According to HSE06-D3(BJ)//r²SCAN+rVV10 with a CCSD(T) cluster correction, the reaction O-SiH3* + AcOH → O-SiH2(OAc)* + H2 (co-reactant's ligand exchange; following O-H* + SiH3(NiPr2) → O-SiH3* + HNiPr2; the grafted Si is bonded to one O of the surface) on α-cristobalite SiO<sub>2</sub>(101) surface with 4.9 single silanol groups/nm² (periodic cell with a 1.63 nm² cross section) (remark: not checked against measurements) has a binding energy of the reactant to the surface (negative if bound) of -0.85 eV, an E<sub>rxn</sub> (non-interacting reactants to non-interacting products) of -1.15 eV, an energy change on going from infinitely separated reactants to surface-bound products, before any desorb of -1.19 eV and a ΔE for desorption of the volatile product of 0.04 eV.